Computed values

| formula | space group | case | theory | result | experiment |
|---|---|---|---|---|---|
| rhombohedral Cd2Mg2KAs3 | #166 | - | r2SCAN | V/N 25.7 Å3/atom | - |
| monoclinic Au12Ba | #12 | neutral helium in an interstitial position, calculated in a cell of 26 atoms | r2SCAN | electronic DOS in a window of about ±0.4 eV centered on the Fermi energy 0.226 states/eV per atom | - |
| tetragonal CuPd5Se8 | #119 | - | r2SCAN+SOC | electronic DOS in a window of about ±0.4 eV centered on the Fermi energy 0.472 states/eV per atom | - |
| chalcopyrite magnesium germanium diphosphide | - | chlorine-on-phosphorus substitution, 1/16 substitution | PBEsol+D3(BJ) | theoretical largest energy gap near the Fermi level 0.520 eV; theoretical energy of the lowest unoccupied state relative to the highest occupied state 0.520 eV | undoped MgGeP2 (sphalerite, F-43m): band gap 2.0 eV |